When Ti₄HfRuC₂N₄ (C2, No. 5) is calculated with PBE+D3(BJ)-ATM, the E_mix (ref. Ti₂HfCN₂ and Ti₂RuCN₂, both Imm2) is 44.69 meV atom⁻¹.